VNi in Amm2 by HSE06 -> calculated E_gap 0.00 eV
monoclinic cupric sulfide in C2/m by rSCAN -> calculated E_gap 0.00 eV
tetragonal FePd₈ in I4/mmm, spins antiparallel between neighbouring (110) planes by PBEsol -> calculated E_gap 0.00 eV
orthorhombic PRhS in Pmn2₁ by WC -> calculated E_gap 0.39 eV
La2Pt in R-3m by PBEsol -> calculated E_gap 0.00 eV
trigonal Co₂PdPtSn₂ in P3m1, using the PdCo₂PtGe₂ cell parameters by PBEsol -> calculated E_gap 0.00 eV
Nb2O5 in C2/m by PBEsol (remark: doubtful: a label or description may not fit the structure that was computed) -> calculated E_gap 2.58 eV; vs expt.: Nb2O5 (orthorhombic, Pbam): band gap = 3.5 eV
tetragonal BaCuFSe in P4/nmm by WC -> calculated E_gap 1.33 eV; vs expt.: band gap = 3.0 eV (P4/nmm, 298 K, bulk, undoped)
COSe in R3m by r²SCAN+D3(BJ) -> calculated E_gap 4.32 eV
monoclinic Mg₆SSe₄Te in C2/m by HSE06 -> calculated E_gap 2.24 eV
V3Co2 in P4/mmm by PBEsol -> calculated E_gap 0.00 eV
LiMnSb in P4/nmm by WC (remark: not the ground state) -> calculated E_gap 0.00 eV
Cu4Mg2SiGeS8 in Amm2 by HSE12s -> calculated E_gap 2.53 eV
monoclinic MoReSe₆Ta in Cm by rev-vdW-DF2 -> calculated E_gap 0.60 eV
orthorhombic MgO₅V₂ in Cmcm, under +3.38% shear between [001] and [100] by B3PW91 -> calculated E_gap 3.50 eV
trigonal ReSTe₃Ti in P3m1 by r²SCAN+rVV10 -> calculated E_gap 0.00 eV
rhombohedral Cd₃MgS₂Se₂ in R3m, under biaxial strain of +3% in the (0001) plane, other dimensions fixed by HSE06 -> calculated E_gap 1.03 eV
tetragonal Al₄Ni₃Ru₂W in P4mm by HSE12 -> calculated E_gap 0.00 eV
trigonal MnO₆PdPt in P3̄1c, nonmagnetic calculation by SCAN+rVV10 -> calculated E_gap 0.00 eV
tetragonal Br₂CdCl₂K₂ in I4/mmm by DD-RSH-CAM -> calculated E_gap 5.76 eV
rhombohedral Ga₄Pd₂Sc in R3̄m, +2% [112̄0] uniaxial strain, lateral dimensions fixed by HSE12s -> calculated E_gap 0.00 eV
molybdenum, (111) plane strained biaxially by -0.75% by TPSS -> calculated E_gap 0.00 eV; vs expt.: unstrained Mo (Im-3m): band gap = 0 eV (a metal, no gap)
monoclinic La₄O₁₀PbSn in P2/m, +4.5% [010] uniaxial strain, lateral dimensions fixed by B3LYP -> calculated E_gap 2.74 eV
triclinic Ge₂HgO₅ in P1̄ by HSE06 -> calculated E_gap 2.60 eV
hexagonal AlC₂NbW₂ in P6₃/mmc by sX-LDA -> calculated E_gap 0.00 eV
rhombohedral Co₆W₇ in R3̄m, (101̄0) plane strained biaxially by +2.4% by HSEsol -> calculated E_gap 0.00 eV
monoclinic O₆RuSr₃ in C2/m, -1.5% [100] uniaxial strain by TM -> calculated E_gap 0.00 eV
orthorhombic Al₆Mn, under +2.4% shear between [001] and [100] by r²SCAN -> calculated E_gap 0.00 eV; vs expt.: unstrained Al6Mn (Cmcm): band gap = 0 eV (metallic, no gap)
Ag2In2GaSn3 in C222, +2% biaxial strain in the (100) plane by HSEsol (remark: doubtful: it relaxed to a cell whose proportions differ from the given one's by over 8%) -> calculated E_gap 0.00 eV
Hf2NbSe3Te3 in P3m1, +2% biaxial strain in the (0001) plane by HSE06 -> calculated E_gap 0.00 eV
trigonal CsF₆KSe in P312 by DD-RSH-CAM -> calculated E_gap 8.96 eV
Ge6SSeTe4 in P-3m1 by LC-ωPBE -> calculated E_gap 3.84 eV